Simulation summary

Compound  Space group  Case  Theory  Remark  Result
bixbyite In2O3  Ia-3  W on In's site next to Zn on In's site, charge +2, on the In site with 6 O at 2.13 to 2.23 Å, atom: W with 6 O at 1.83 to 2.14 Å, part of the defect  PBEsol ΔSCF on r2SCAN geometries  such values missed their lab check, which had only other elements  W 4f core-level shift with respect to W_In in the +3 charge state -0.50 eV
hydroxylated α-cristobalite SiO2(101) (single silanols, 4.9 OH/nm²)  -  band of the O-C stretch of CH2 bonded to C and O (mixed with the rock of CH3 bonded to C; the 2nd highest in wavenumber of 3 such; one mode per cell) at the reacting site after the step O-H* + Hf(OEt)4 → O-Hf(OEt)3* + EtOH, supercell cross-section 1.6 nm²  rev-vdW-DF2  such values missed their lab check in r2SCAN+rVV10; the product may have lower forms  harmonic normal-mode frequency 1097 cm-1
HfO2 + 12.5 at.% Pr (cation basis), orthorhombic Pbca, antipolar, with 3.12% of O sites empty to balance the dopant charge  -  fully relaxed, single Hf28Pr4O62 SQS  HSE06 on r2SCAN+rVV10 geometries  not checked against measurements; the polar phase is strongly distorted; 4f levels left out  highest occupied electronic level measured from that of the polar Pca2_1 structure, with energies lined up at the anions -0.07 eV; conduction band minimum relative to that of the polar Pca21 phase (aligned at the anions) -0.03 eV
N2H4* → 2 NH2* on N(CH3)2-precovered Mo(321) (3.6 N(CH3)2/nm²)  -  cell cross-section 1.11 nm^2  rev-vdW-DF2  not checked against measurements  reaction energy E_rxn, non-interacting separate adsorbates -3.13 eV
CoAl intermetallic  Pm-3m  tensile axis ∥ [221], all other σij = 0  r²SCAN  this method missed its lab check; run without spin, though a magnetic state lies lower at the highest stress; in r2SCAN an instability sets in before the peak  ideal strength in tension (first peak of the true stress vs. strain curve) 34.5 GPa; ideal strength to Young's modulus ratio 0.093
amorphous ternary oxide containing indium and zinc in a mole ratio of 1 to 3  -  In atom (with a share of the trapped electrons; neighbours O at 2.19, 2.23, 2.28, 2.35 and 2.39 Å; nearest metal Zn at 2.67 Å; 1.93 Å from the defect) at an O vacancy holding one H (charge -1; as H on metal; the missing O was bonded to 2 In and 2 Zn; nearest metals Zn at 1.9 Å, In at 1.9 Å, Zn at 2.1 Å, In at 2.4 Å and Zn at 2.7 Å)  r²SCAN  such values missed their lab check, which had only other elements; a learned potential made the glass; it may ionize in a larger cell; metals trap two of the electrons, and in HSE06 such forms are almost never as stable as charge +1  nuclear quadrupole interaction constant C_Q(¹¹⁵In) -269 MHz; EFG tensor asymmetry 0.60
gallium phosphide GaP  -  gallium-site magnesium adjacent to gallium-site zinc (Mg_Ga–Zn_Ga), charge -1, spin 1/2, about Cs symmetry, nucleus: P with 3 Ga at 2.34 to 2.36 Å and 1 Zn at 2.40 Å, 3.68 Å from the atom with the most spin  HSE06  probably depends on the cell's size; the isotropic part lacks core polarization  ³¹P A-tensor principal component of least magnitude 33.6 MHz; ³¹P hyperfine parameter Ayy (principal value of intermediate magnitude) 35.7 MHz; strongest principal phosphorus-31 hyperfine coupling 201 MHz
(100) germanium with a 2×1 dimer reconstruction and every dimer atom singly H-terminated  -  etch step (*Ge)2(*GeH)GeF + F2(g) → (*Ge)(*GeH)GeF2 + *GeF (F2 breaking the Ge-Ge back bond), supercell cross-section 1.28 nm²  HSE06-D3(BJ)//r2SCAN+rVV10  its k-points omit Γ, so the gap may be too wide  calculated pre-reaction bandgap of the thin slab with surface states 1.75 eV; slab valence band maximum (VBM) including surface states, relative to vacuum, before reaction -5.41 eV; slab conduction band minimum (CBM) including surface states, relative to vacuum, before reaction -3.66 eV; calculated band gap Eg of the thin slab after reaction (surface states included, any gas-phase product removed) 1.80 eV; E_HOMO of the reacted slab (E_vac = 0, any gas product removed) -5.80 eV; bottom of the slab's unoccupied states relative to vacuum at the end of the step, with any evolved gas removed -4.00 eV
HfSiO4  I4_1/amd  hafnium-site iron (Fe_Hf), charge 0, spin 3, about C1 symmetry, nucleus: O with 1 Si at 1.63 Å, 1 Fe at 2.11 Å and 1 Hf at 2.26 Å, 2.11 Å from the atom with the most spin  r2SCAN on HSE06 geometries  the ground state is unsure  ∫(ρ↑ − ρ↓) dV over the atom's Voronoi cell 0.106 electrons
gallium nitride GaN  -  gallium-site lithium adjacent to nitrogen-site sulfur (Li_Ga–S_N), most stable geometry for each charge state  HSE06  not checked against measurements  P_min (q = -1, EF at VBM), lowest principal value of the elastic dipole tensor Pij (P > 0 for expansion) 11.9 eV; intermediate principal double-force moment of the defect (elastic dipole, positive = expansive), charge -1, Fermi level at the top of the valence band 12.9 eV; largest principal value of the elastic dipole tensor in charge state -1 with the Fermi level at the VBM (positive for lattice expansion) 15.4 eV
ZrSiO4 in non-crystalline form  -  reaction Si-O + H2 → Si-H + H-O of one molecule with one Si-O bond, single site chosen for a low-energy product: bond length 1.67 Å, Si under attack bound to 4 O, departing O bound to 1 Si and 2 Zr with angles of 98° and 105° to that bond  PBE0-D3(BJ) on r2SCAN+rVV10 geometries  the same calculation in r2SCAN+rVV10 missed its lab check on reaction energies; a learned potential made the glass; the search is unsure in glasses with a metal  overall reaction energy from the free gas molecule and guest-free glass to the product (negative if downhill) 0.37 eV
amorphous ternary oxide containing indium and gallium in a mole ratio of 1 to 1  -  In atom (bonded to 5 O at 2.11 to 2.24 Å), defect-free, melt-quenched sample 7  r2SCAN with semicore states  such values missed their lab check, which had only other elements; a learned potential made the glass  nuclear quadrupole interaction constant C_Q(¹¹⁵In) 270 MHz